- Nb3Sc2Si3 (Amm2): r2SCAN+rVV10 E_f -0.75 eV per atom